Calculated properties

formula, space group, method, result
Ba2TaMoO6, "P4/mmm, no. 123", r²SCAN, volumetric mass density 7.87 g cm⁻³; decomposition energy ΔEd (compound minus competing phases) 54 meV atom⁻¹; E_coh per atom 6.40 eV/atom; D(EF) 0.14 per eV per atom
CaReO3, R-3c, BEEF-vdW, maximum on-site magnetic moment 1.17 μB; magnetization 0.00 T; energy change from FM to the most stable non-FM ordering -306 meV per magnetic atom
Tl2NiCl5, "P4/mmm, no. 123", r²SCAN+U, total magnetic moment per atom 0.00 μB/atom
YMoBr6, "P321, no. 150", r²SCAN+D4, volumetric mass density 4.58 g cm⁻³; decomposition energy ΔEd (compound minus competing phases) 43 meV atom⁻¹